Formula & Space group & System & Method & Remark & Result \\
\hline
gas-phase dissociative electron attachment e⁻ + Zr(NH2)(NMe2) → Zr(NH2)⁻ + NMe2 & - & - & CCSD(T)//ωB97X-D3(BJ) & not checked against measurements; a ground state's spin is unsure & thermochemical threshold energy at 0 K 3.35 eV \\
amorphous SiO2 with 4.1 OH per nm² & - & MoOCl4 adsorbed on a full inhibitor layer of (dimethylamino)trimethylsilane (bound by SiMe3(NMe2) + H* → SiC3H9* + C2H7N; 2.8 per nm²), less one molecule per cell,, 1.45 nm² cell, gas at 10 Pa & transition-state theory on optB88-vdW//r2SCAN+rVV10 & not checked against measurements; one patch of a glass that a learned potential made; the slab has a lower form; with estimated vibrations & log10 of the equilibrium fractional coverage by the intact molecule, ignoring reactions (400 °C) -7.5 \\
Ru(0001) surface covered by disordered RuO$_2$ with 3.8 OH/nm² (Ru native-oxide model) & - & reaction HfCl4 → HfCl3* + Cl* at a full inhibitor layer of bis(dimethylamino)dimethylsilane (bound by SiMe2(NMe2)2 + H* → SiC4H12N* + C2H7N; 1.9 per nm²), cell footprint 1.57 nm², gas pressure set to 10 Pa & transition-state theory on rev-vdW-DF2//r2SCAN+rVV10 & not checked against measurements; its electronic state is in doubt; one patch of a glass that a learned potential made; with estimated vibrations & log10 of the forward rate per site in s⁻¹, ignoring the reverse reaction (250 °C) 4.1 \\
amorphous WO3 with 4.1 OH per nm² (a model of tungsten's native oxide) & - & reaction O-H* + MoCl5 → O-MoCl4* + HCl at a full inhibitor layer of bis(dimethylamino)dimethylsilane (bound by SiMe2(NMe2)2 + 2 H* → SiC4H13N* + C2H7N; 2.0 per nm²), less one molecule per cell,, 1.46 nm² cell & rev-vdW-DF2//r2SCAN+rVV10 & not checked against measurements; a product has no bond to the surface, and might desorb; a surface atom is drawn up, over an unknown barrier; one patch of a glass that a learned potential made & reaction energy (from the separated reactants to the adsorbed products) -1.44 eV; reaction energy (from the separated reactants to the separated products) -1.20 eV \\
(001)-(2×1) surface of Si, clean away from the reaction site & - & reaction C2H5* → H* + C2H4(g) (β-hydride elimination; the group's β H atom goes to a surface Si atom that is two bonds from its site) at the two atoms of one dimer (Si-C2H5 and Si-H), periodic surface cell, 2.36 nm² & transition-state theory on HSE06-D3(BJ)//r2SCAN+rVV10 & not checked against measurements; a state with two lone dangling bonds may have a lower, spin-polarized form & log10 of the rate constant of crossing the barrier in s⁻¹ (400 °C) -1.4; log10 of the rate constant of crossing the barrier in s⁻¹ (600 °C) 2.0; log10 of the rate constant of crossing the barrier in s⁻¹ (800 °C) 4.1; log10 of the rate constant of crossing the barrier in s⁻¹ (1000 °C) 5.6 \\
InGaZnO$_4$ in the amorphous phase & - & Ga atom (bonded to 4 O; 3.52 Å from the defect) at an O vacancy holding one H (charge -1; as H on metal; the missing O was bonded to 3 In and 1 Zn; nearest metals Zn at 1.6 Å, In at 1.9 Å, In at 2.4 Å, In at 2.4 Å and Ga at 3.5 Å) & HSE06 on r2SCAN geometries & such values missed their lab check; a learned potential made the glass; metals trap two of the electrons, and in HSE06 such forms are almost never as stable as charge +1 & quadrupole coupling C_Q of ⁷¹Ga 13.6 MHz \\
the reaction AlI3* + CuCl* → AlClI3* + Cu* on Al-terminated θ-CuAl2(001) & - & - & optB88-vdW//rev-vdW-DF2 & this method puts whole depositions too far uphill; an adsorbate has partly split; the surface itself rearranges & reaction energy (each species adsorbed separately) 0.20 eV \\
clean TiN(100) versus amorphous SiO$_2$ with a surface OH density of 4.1 per nm² & - & initial uptake of (1-ethyl-1,4-cyclohexadiene)(ethylbenzene)ruthenium after the inhibitor aniline (100 Pa; a layer with a one-molecule gap in each cell wherever it stays), precursor partial pressure 10 Pa & transition-state theory on optB88-vdW//r2SCAN+rVV10 (no better than guessing on published processes) & r2SCAN+rVV10 missed its lab check on sticking probabilities; first steps on ideal surfaces, not a film's selectivity; one patch of a glass that a learned potential made; the limits are for a further step that takes 1 s or no time; the reference surface relaxed to a lower form; the slab has a lower form; this approach missed its lab check on selectivity; uptake on SiO2 is rough; uptake on TiN(100) is rough & lower limit of log10 of the uptake rate on TiN(100) over that on SiO2 (250 °C) -18.8; lower limit of log10 of the uptake rate on TiN(100) over that on SiO2 (350 °C) -16.6; upper limit of log10 of the uptake rate on TiN(100) over that on SiO2 (250 °C) -14.2; upper limit of log10 of the uptake rate on TiN(100) over that on SiO2 (350 °C) -10.7 \\
half-monolayer (2×1) phase of O in triply coordinated sites on Mo(110) & - & Hf atom (bonded to 12 C) of intact adsorbed HfCp2Me2, surface concentration Γ = 0.89 nm⁻² & r2SCAN on r2SCAN+rVV10 geometries & at best metastable, as a reacted form is lower & Bader charge of Hf (ground state) 2.10 e; Bader charge of Hf (with the core hole, counting its charge) 1.80 e; adsorbate's gain of Bader electrons with the core hole (which overstates the charge transfer) 0.92 \\
rutile TiO2 with 1 Si for Ti in 8 formula units & - & (110) film at 0% biaxial strain, space group C2/m, the ideal rutile cell's axes a ≤ b & r2SCAN+rVV10 & this method missed its lab check; for one orientation of the dopants; r2SCAN+rVV10 missed a lab check of how strain shifts anatase's soft mode; undoped rutile TiO2 comes out much too soft & soft-mode frequency along a 171 cm-1; soft-mode frequency along b 171 cm-1; soft-mode frequency along c 125 cm-1; soft-mode share of the ionic permittivity along a 0.24; soft-mode share of the ionic permittivity along b 0.24; soft-mode share of the ionic permittivity along c 0.37 \\
HfZrO4 & P21 & Si on Zr's site, an ordered alloy, in the growth that favours it most, with chemical potentials relative to the elements of -7.11 eV for Si and -9.04 eV for Zr & r2SCAN with HSE06 band edges & not checked against measurements & formation energy with Fermi level at valence band top (charge 0) 2.71 eV; formation energy with Fermi level at valence band top (charge -1) 7.50 eV; formation energy with Fermi level at valence band top (charge -2) 12.45 eV; formation energy with Fermi level in mid gap 2.71 eV \\
wurtzite Al$_{0.75}$Sc$_{0.25}$N doped with 2.08% B on the cation sites & - & relaxed lattice parameters and positions (zero stress), one Al$_{35}$Sc$_{12}$BN$_{48}$ SQS, no configurational averaging & DFT (PBEsol) & the same calculation in HSE06 missed its lab check & computed band gap (counting any defect levels) 3.31 eV \\